monoclinic ZnWO₄, +2.4% uniaxial strain along [001], other dimensions held
functional: PBEsol
static k value: 21.2
experiment: unstrained ZnWO4 (P2/c): static permittivity = 16.6

Ca2SCl2 [P-3m1]
functional: HSE06+D3
calculated VBM–CBM gap: 4.86 eV

Au2P2Se3S [Cm]
functional: r2SCAN+D3(BJ)
DOS within ~0.4 eV of E_F: 0.132 states/eV per atom
frequency of the highest optical mode at Γ in the computed cell: 493.7 cm-1

FeAuF₆ [R3̄, No. 148], +0.8% biaxial strain in the (10-10) plane
functional: HSE06
c-axis lattice parameter: 14.02 Å
density: 5.153 g/cm3
mean NN distance: 1.945 Å
shortest Fe–neighbor distance in the first coordination shell: 1.923 Å
distance from iron to the furthest atom in its first coordination sphere: 1.924 Å
out-of-plane strain normal to (101̄0): -0.294 %

FrTlInCl3 [Cmmm]
functional: PBEsol
formation energy from the elements: -1.19 eV per atom

Ca₄Mg₂BiAsSb₂ [Pm, No. 6]
functional: HSE06
lowest optical-branch frequency at the BZ center (negative for an imaginary mode): 59.23 cm-1

Ta₃Sn [Cmcm, No. 63]
functional: r²SCAN
lowest optical-branch frequency at the BZ center (negative for an imaginary mode): -106.6 cm-1

Zr₃HfCN₃ [I4mm, No. 107]
functional: PBEsol
DOS within ~0.2 eV of E_F: 0.279 states/eV per atom
VRH shear modulus G: 173.4 GPa
aggregate Young's modulus Y (VRH): 426.9 GPa
stiffness matrix element C11: 573.0 GPa
stiffness matrix element C12: 117.0 GPa
stiffness matrix element C13: 108.8 GPa

MgHgO₂ [R3̄m, No. 166], -1.2% uniaxial strain along [0001]
functional: PBEsol
E_strained − E_unstrained: 2.292 meV per atom
stress along the uniaxial loading direction (positive for tension): -4.544 GPa

WMoRh₂ [Pmm2, No. 25]
functional: r²SCAN
DOS within ~0.2 eV of E_F: 0.732 states/eV per atom
Drude ħω_p (rms average over x, y and z): 6.704 eV
bulk resistivity × MFP, directional mean: 6.827 10⁻¹⁶ Ω m²

MnPt₈ [I4/mmm, No. 139]
functional: PBEsol
DOS within ~0.2 eV of E_F: 1.208 states/eV per atom
DOS spin polarization near E_F: 27.91 %
largest atomic spin magnetic moment: 3.638 μB

Ru₂FePd₅ [I4/mmm, No. 139]
functional: HSE06
remark: not the ground state; doubtful
bulk modulus B_0: 172 GPa

LiGaSnS₄ [I4̄, No. 82]
functional: r²SCAN
density: 3.274 g/cm3
mean NN distance: 2.325 Å
cell length a: 5.680 Å
c-axis lattice parameter: 10.18 Å
mean distance d_avg of the 4 nearest atoms from the Li site: 2.456 Å

YScSb [P4/nmm, No. 129]
functional: MACE-MPA-0 (machine-learned potential)
lowest optical-branch frequency at the BZ center (negative for an imaginary mode): 73.90 cm-1

Hf2W3CN4 [P3m1]
functional: PET-OMat-S (machine-learned potential)
stiffness matrix element C44: 153.5 GPa
Poisson's ratio (Hill): 0.252
longitudinal wave velocity of the polycrystalline aggregate: 6.211 km s⁻¹
aggregate shear-wave velocity V_S: 3.576 km s⁻¹
elastic-constant Debye temperature T_D: 532.2 K

SrRuTeO₆ [P312, No. 149], at 5 GPa
functional: HSE06
cell length a: 5.181 Å
c-axis lattice parameter: 5.200 Å
density: 5.664 g/cm3
mean NN distance: 1.988 Å
shortest Sr–neighbor distance in the first coordination shell: 2.489 Å
distance from strontium to the furthest atom in its first coordination sphere: 2.489 Å

Ba₂AlTaO₆ [Fm3̄m, No. 225], at 2 GPa
functional: PBEsol
cell volume per atom: 12.4 Å^3/atom

SrPbFeTaO₆ [F4̄3m, No. 216]
functional: PBEsol
remark: not the ground state
cell volume per atom: 12.5 Å^3/atom

ZnLaCoAl₂ [P4/mmm, No. 123]
functional: PBEsol
DOS within ~0.2 eV of E_F: 0.323 states/eV per atom
VRH shear modulus G: 57.57 GPa
aggregate Young's modulus Y (VRH): 143.0 GPa
stiffness matrix element C11: 230.8 GPa
stiffness matrix element C12: 24.65 GPa
stiffness matrix element C13: 22.72 GPa

YHfIr2Al [I-4m2], on the lattice of YTiIr2Al
functional: HSEsol
calculated VBM–CBM gap: 0.00 eV

SrSiF6 [R-3], on the lattice of CaSiF6
functional: r²SCAN
remark: without LO-TO splitting
ω_max(Γ): 718 cm-1

NbRu₃RhAl₃ [Amm2, No. 38]
functional: OFR2
DOS within ~0.2 eV of E_F: 0.315 states/eV per atom

1T-MnSe₂, +2.25% biaxial strain in the (0001) plane, other dimensions held
functional: HSE06
DOS within ~0.2 eV of E_F: 0.230 states/eV per atom
DOS spin polarization near E_F: 92.86 %
largest atomic spin magnetic moment: 3.856 μB
experiment: unstrained MnSe2 (cubic, Pa-3): ordered moment = 5 μB (for Mn, 4.2 K)

ε-Ti₂N [P4₂/mnm, No. 136]
functional: SG4
DOS within ~0.2 eV of E_F: 0.476 states/eV per atom